Formula & Symmetry & Method & Result \\
\hline
U2Mo & Fmmm & DFT (r2SCAN) & plasma energy 4.05 eV; rms band velocity at the Fermi level 2.79 ×10⁵ m/s; ρ$_{0λ}$ product 9.52 ×10⁻¹⁶ Ω m²; minimum plasma frequency 2.99 eV; plasma frequency along the direction where it is highest 4.75 eV; resistivity–mean free path product along the best axis 7.20 ×10⁻¹⁶ Ω m² \\
C$_{12}$H$_{11}$N$_3$ & P2$_1$ & r2SCAN+rVV10 & mean Bader charge on carbon atoms 0.03 e; mean Bader charge on hydrogen atoms 0.10 e; mean Bader charge on nitrogen atoms -0.48 e \\
BaY$_2$F$_8$ (BYF) & C2/m & r2SCAN shifted to the HSE06 gap & direct absorption edge (α = 1 μm⁻¹) 9.69 eV; computed onset energy in excess of the band gap E$_g$ 0.19 eV; direct absorption edge (α = 10 μm⁻¹) 10.51 eV; α$_{dir}$(589 nm) 0.00 per μm; maximum theoretical PV efficiency for a 0.5-micrometer-thick absorber (direct absorption only) 0.0 % \\
intermetallic PtSnBi$_3$ & C2/m & r2SCAN+rVV10 & ρ × λ (worst axis) 33.6 ×10⁻¹⁶ Ω m² \\